HISS run on CuMg3Y3Zn2 in P-62m, (10-10) face, 12.8 Å thick film finished: calculated VBM–CBM gap = 0.0 eV
DFT-HSE06 run on chalcopyrite BCuS2, Pd_Cu center, 1 of 8 replaced (remark: doubtful: it includes the strain energy of another functional's geometry) finished: ΔE_sub = 0.8 eV
DFT-HSE06 run on CdTe4Zn3 in Cm finished: calculated VBM–CBM gap = 1.9 eV
DFT-HSE06 run on melilite-type Ge2OS6Sr2Zn finished: compression modulus = 47 GPa
MS1 run on Bi7S12Sb in Pm (remark: doubtful: it includes the strain energy of another functional's geometry) finished: enthalpy of formation = -0.3 eV/atom
r2SCAN+D3(BJ) run on Ga2TeS in P63mc, sheet, 2 layers (remark: doubtful) finished: EA = 3.7 eV
DFT-PBEsol run on Pd5V2 in C2/c, (001) face, 10.4 Å thick film finished: surface energy γ = 2.2 J/m2
DFT-HSE06 run on LaNi2Ga in P63/mmc, (10-10) surface, 7.2 Å film finished: vacuum work function = 3.2 eV
DFT-PBEsol run on LaO4V in I41/a, O_i^0 center, 48-atom supercell, elemental reference states finished: formation enthalpy = 1.3 eV
DFT-r2SCAN run on Sc5C in R-3m, P substituting for C, 1 in 4 finished: ΔE_sub = -0.6 eV
PET-OMat-S (machine-learned potential) run on Li2CaAg2P2 in R-3m finished: single-crystal elastic constant C44 = 22.29 GPa, Poisson's ratio νH in the Hill approximation = 0.274, aggregate compressional wave velocity VP = 4.633 km s⁻¹, polycrystalline transverse sound velocity = 2.586 km s⁻¹, Debye temperature (elastic) = 328.7 K
DFT-PBEsol run on Cd4MgS8Zn3 in Cm, V_S^0 center (site 5 of 8), 32-atom supercell, elemental reference states finished: formation enthalpy = 3.1 eV
r2SCAN+D3(BJ)+SOC run on Cu4MoPt5 in P4/mmm, (101) face, 8.2 Å thick film finished: DOS near EF (about ±0.2 eV) = 0.757 states/eV per atom
DFT-r2SCAN run on Cu3Ga2Pd4 in P-3m1 finished: calculated VBM–CBM gap = 0.0 eV
r2SCAN+rVV10 run on stannite-type Cu2S4SnZn, Fe_Zn center, 1 of 4 replaced finished: ΔE_sub = 0.8 eV
DFT-HSE06 run on MnRu2Sb in Fm-3m, Sc_Mn center, 1 of 8 replaced (remark: doubtful: it includes the strain energy of another functional's geometry) finished: ΔE_sub = -2.0 eV